First-principles data

## Nb3W (space group Fm-3m)
the Boltzmann equation for a metal (on r2SCAN's electron-phonon coupling, with PBEsol's spin-orbit correction) results
electron mean free path λ (300 K): 4.8 nm
phonon-limited electrical resistivity at 300 K: 11.78 μΩ cm
300 K resistivity of 8-nm-wide square nanowires from r2SCAN, corrected for spin-orbit interaction where applicable: 18.2 μΩ cm
Drude momentum relaxation time of electrons at 300 K in r2SCAN, with any spin-orbit coupling correction included: 5.9 fs
resistivity anisotropy ρ_max/ρ_min (r2SCAN, with any spin-orbit correction): 1.00
phonon-limited resistivity at 300 K along the most conductive direction (r2SCAN, with any spin-orbit correction): 11.78 μΩ cm

## YHf2N3 (space group P-3m1)
phonons alone in PBEsol, at 300 K results
electron mean free path λ (300 K): 8.3 nm

## tetragonal ScZrN2 (space group P4/mmm)
phonons alone in PBEsol, at 300 K results
electron mean free path λ (300 K): 11.6 nm

## rhombohedral Ti3WC4 (space group R-3m)
the Boltzmann equation for a metal (on r2SCAN's electron-phonon coupling, with PBEsol's spin-orbit correction) results
electron mean free path λ (300 K): 5.7 nm
phonon-limited electrical resistivity at 300 K: 35.86 μΩ cm
300 K resistivity of 8-nm-wide square nanowires from r2SCAN, corrected for spin-orbit interaction where applicable: 55.0 μΩ cm
Drude momentum relaxation time of electrons at 300 K in r2SCAN, with any spin-orbit coupling correction included: 7.3 fs
resistivity anisotropy ρ_max/ρ_min (r2SCAN, with any spin-orbit correction): 1.20
phonon-limited resistivity at 300 K along the most conductive direction (r2SCAN, with any spin-orbit correction): 31.84 μΩ cm

## tetragonal BaMg2Si2 (space group I4/mmm)
phonons alone in PBEsol, at 300 K results
electron mean free path λ (300 K): 9.6 nm

## Tm3Os (space group Pnma)
phonons alone in PBEsol, at 300 K results
electron mean free path λ (300 K): 3.4 nm

## orthorhombic Nb5W (space group Cmmm)
the Boltzmann equation for a metal (on r2SCAN's electron-phonon coupling, with PBEsol's spin-orbit correction) results
electron mean free path λ (300 K): 3.4 nm
phonon-limited electrical resistivity at 300 K: 18.88 μΩ cm
300 K resistivity of 8-nm-wide square nanowires from r2SCAN, corrected for spin-orbit interaction where applicable: 20.6 μΩ cm
Drude momentum relaxation time of electrons at 300 K in r2SCAN, with any spin-orbit coupling correction included: 4.7 fs
resistivity anisotropy ρ_max/ρ_min (r2SCAN, with any spin-orbit correction): 1.49
phonon-limited resistivity at 300 K along the most conductive direction (r2SCAN, with any spin-orbit correction): 15.15 μΩ cm

## tetragonal MgZrAg (space group P4/nmm)
phonons alone in r2SCAN, at 300 K results
electron mean free path λ (300 K): 17.2 nm
resistivity due to phonon scattering at 300 K, calculated with the r2SCAN functional and any correction for spin-orbit interaction: 10.41 μΩ cm

## tetragonal Zr4RhGa (space group I422)
phonons alone in PBEsol, at 300 K results
electron mean free path λ (300 K): 2.3 nm

## Hf2SbO2 (space group I4/mmm)
phonons alone in PBEsol, at 300 K results
electron mean free path λ (300 K): 9.7 nm

## tetragonal Nb3Ge2 (space group P4/mbm)
phonons alone in PBEsol, at 300 K results
electron mean free path λ (300 K): 2.8 nm

## hexagonal Ti3GeN2 (space group P6_3/mmc)
phonons alone in PBEsol, at 300 K results
electron mean free path λ (300 K): 4.4 nm

## ZrSi2-type HfSi2
phonons alone in PBEsol, at 300 K results
electron mean free path λ (300 K): 15.1 nm

## orthorhombic Zr4C3O (space group Cmmm)
phonons alone in PBEsol, at 300 K results
electron mean free path λ (300 K): 9.8 nm

## Ba2CaGe2N2 (space group P21/m)
phonons alone in PBEsol, at 300 K results
electron mean free path λ (300 K): 9.7 nm

## orthorhombic Sc2ZrN2 (space group Immm)
phonons alone in PBEsol, at 300 K results
electron mean free path λ (300 K): 7.1 nm

## TaSn2 (space group Fddd)
phonons alone in PBEsol, at 300 K results
electron mean free path λ (300 K): 4.1 nm

## monoclinic AuAl (space group P2_1/m)
phonons alone in PBEsol, at 300 K results
electron mean free path λ (300 K): 13.7 nm

## ζ-Fe2N-type W2C
the Boltzmann equation for a metal (on r2SCAN's electron-phonon coupling, with PBEsol's spin-orbit correction) results
electron mean free path λ (300 K): 3.2 nm
phonon-limited electrical resistivity at 300 K: 45.86 μΩ cm
300 K resistivity of 8-nm-wide square nanowires from r2SCAN, corrected for spin-orbit interaction where applicable: 51.1 μΩ cm
Drude momentum relaxation time of electrons at 300 K in r2SCAN, with any spin-orbit coupling correction included: 5.7 fs
resistivity anisotropy ρ_max/ρ_min (r2SCAN, with any spin-orbit correction): 1.57
phonon-limited resistivity at 300 K along the most conductive direction (r2SCAN, with any spin-orbit correction): 39.21 μΩ cm
measured: resistivity 76 μΩ cm (orthorhombic)

## BiSc3Te2 (space group Immm)
phonons alone in r2SCAN, at 300 K results
electron mean free path λ (300 K): 3.82 nm

## rhombohedral Sr2Ag12Al5 (space group R-3m)
phonons alone in r2SCAN, at 300 K results
electron mean free path λ (300 K): 13.4 nm
resistivity due to phonon scattering at 300 K, calculated with the r2SCAN functional and any correction for spin-orbit interaction: 17.41 μΩ cm

## hexagonal Nb3AlC2 (space group P6_3/mmc)
phonons alone in r2SCAN, at 300 K results
electron mean free path λ (300 K): 6.6 nm
phonon-limited electrical resistivity at 300 K: 58.53 μΩ cm

## orthorhombic La5Ni2Al3 (space group Cmcm)
phonons alone in PBEsol, at 300 K results
electron mean free path λ (300 K): 1.6 nm

## YCoSi2 (space group Cmcm)
phonons alone in r2SCAN, at 300 K results
electron mean free path λ (300 K): 5.4 nm
phonon-limited electrical resistivity at 300 K: 24.40 μΩ cm

## tetragonal Sc5GeTe4 (space group I4/m)
the Boltzmann equation for a metal (on r2SCAN's electron-phonon coupling, with PBEsol's spin-orbit correction) results
electron mean free path λ (300 K): 4.7 nm
phonon-limited electrical resistivity at 300 K: 42.03 μΩ cm
300 K resistivity of 8-nm-wide square nanowires from r2SCAN, corrected for spin-orbit interaction where applicable: 42.0 μΩ cm
Drude momentum relaxation time of electrons at 300 K in r2SCAN, with any spin-orbit coupling correction included: 10.6 fs
resistivity anisotropy ρ_max/ρ_min (r2SCAN, with any spin-orbit correction): 1.61
phonon-limited resistivity at 300 K along the most conductive direction (r2SCAN, with any spin-orbit correction): 31.44 μΩ cm

## orthorhombic Hf4GaC2 (space group Cmcm)
phonons alone in PBEsol, at 300 K results
electron mean free path λ (300 K): 5.4 nm

## hexagonal YMgIn (space group P-62m)
phonons alone in r2SCAN, at 300 K results
electron mean free path λ (300 K): 25.65 nm
resistivity due to phonon scattering at 300 K, calculated with the r2SCAN functional and any correction for spin-orbit interaction: 36.18 μΩ cm